compound  case  theory  remark  surface energy γ (mean of both faces, relative to the crystal and free O2 at 0 K) [J m-2]  excess energy over the bulk monoclinic (P21/c) polymorph and free O2 molecules at 0 K [meV per cation]  ΔE_bulk of the parent phase relative to the m-phase (P21/c) [meV per cation]  chemisorption energy per O from O2 as a peroxo species on the bare film (negative when favoured) [eV]  absolute difference in E_vac between the top and bottom surfaces [eV]
free-standing HfO2 slab (parent phase: tetragonal P42/nmc, orientation: (112), cation layers: 8)  hkl for a 3.6 × 3.6 × 5.2 Å cell, 1 O_ads (peroxo) per 36 Å² cell per side  LDA on r²SCAN+rVV10 geometries  not checked against measurements  1.53  549.0  114.6  -0.866  0.98